First-principles data

Crystal & System & Theory & Remark & Result \\
\hline
an O vacancy in amorphous In-Zn oxide (In:Zn = 1:1) & 162-atom sample no. 2, Fermi level at the conduction band minimum, against ½O2 & DFT (r2SCAN) & a learned potential made the glass; not checked against measurements & formation energy of the most favorable site in the +2 charge state 1.45 eV; formation energy of the most favorable site in the 0 charge state 2.31 eV \\
H interstitial in amorphous In-Zn-O (In:Zn = 1:5) & 150-atom cell, configuration 3, Fermi energy at the conduction band edge, ½H$_2$ reference & HISS & a learned potential made the glass; not checked against measurements & formation energy of the most favorable site in the +1 charge state -0.86 eV; formation energy of the charge -1 defect at its most stable site, with only hydrides counted in the -1 state -0.33 eV \\
V_O in a-Ga-Zn-O (Ga:Zn = 1:2) & 156-atom cell, configuration 6, Fermi energy at the conduction band edge, ½O$_2$ reference & HISS & a learned potential made the glass; not checked against measurements; corrected for the glass's own relaxation & formation energy of the most favorable site in the 0 charge state 3.13 eV \\
O-vacancy defect in a-InGaZnO$_4$ cooled at 270 K ps⁻¹ & 168-atom cell, configuration 7, Fermi energy at the conduction band edge, ½O$_2$ reference & HISS & a learned potential made the glass; not checked against measurements & formation energy of the most favorable site in the 0 charge state 2.87 eV \\
interstitial H in amorphous Ga-Zn oxide (Ga:Zn = 2:1) & 168-atom sample no. 5, Fermi level at the conduction band minimum, against ½H2 & hybrid DFT (HSE06) & a learned potential made the glass; not checked against measurements; includes a lasting rearrangement of the glass & formation energy E$_f$ at the most favorable site for OH with two neighboring trapped electrons at charge -1 -0.59 eV \\
H interstitial in amorphous In-Zn-O (In:Zn = 1:2) & 156-atom cell, configuration 7, Fermi energy at the conduction band edge, ½H$_2$ reference & DFT (r2SCAN) & a learned potential made the glass; not checked against measurements; corrected for the glass's own relaxation & formation energy of the most favorable site in the +1 charge state -1.40 eV \\
oxygen vacancy (V_O) in amorphous indium gallium zinc oxide with In:Ga:Zn = 3:1:2 & 168-atom cell, configuration 4, Fermi energy at the conduction band edge, ½O$_2$ reference & HSE06 (relaxed in HSE06) & a learned potential made the glass; not checked against measurements; corrected for the glass's own relaxation & formation energy of the most favorable site in the +2 charge state 1.36 eV; formation energy of the most favorable site in the 0 charge state 1.83 eV \\
H interstitial in amorphous In-Ga-O (In:Ga = 1:5) & 180-atom cell, configuration 8, Fermi energy at the conduction band edge, ½H$_2$ reference & HISS & a learned potential made the glass; not checked against measurements & formation energy of the most favorable site in the +1 charge state -0.05 eV; formation energy of the charge -1 defect at its most stable site, with only hydrides counted in the -1 state 0.04 eV; formation energy E$_f$ at the most favorable site for OH with two neighboring trapped electrons at charge -1 -0.46 eV \\
interstitial H in amorphous In-Ga-Zn oxide (In:Ga:Zn = 2:2:1) & 168-atom sample no. 3, Fermi level at the conduction band minimum, against ½H2 & hybrid DFT (HSE06) & a learned potential made the glass; not checked against measurements & formation energy of the most favorable site in the +1 charge state -1.00 eV; formation energy of the charge -1 defect at its most stable site, with only hydrides counted in the -1 state 0.86 eV \\
an O vacancy in amorphous In-Ga-Zn oxide (In:Ga:Zn = 5:1:6) & 162-atom sample no. 7, Fermi level at the conduction band minimum, against ½O2 & hybrid DFT (HSE06) & a learned potential made the glass; not checked against measurements & formation energy of the most favorable site in the 0 charge state 2.33 eV \\
interstitial H in amorphous Ga-Zn oxide (Ga:Zn = 1:1) & 162-atom sample no. 1, Fermi level at the conduction band minimum, against ½H2 & HISS & a learned potential made the glass; not checked against measurements; includes a lasting rearrangement of the glass & formation energy E$_f$ at the most favorable site for OH with two neighboring trapped electrons at charge -1 -0.15 eV \\
interstitial H in a non-crystalline In-Ga-Zn mixed oxide (In:Ga:Zn = 1:3:6 by moles of metal) & 154-atom cell, configuration 4, Fermi energy at the conduction band edge, ½H$_2$ reference & HISS & a learned potential made the glass; not checked against measurements & formation energy of the most favorable site in the +1 charge state -0.58 eV; formation energy of the charge -1 defect at its most stable site, with only hydrides counted in the -1 state -0.99 eV \\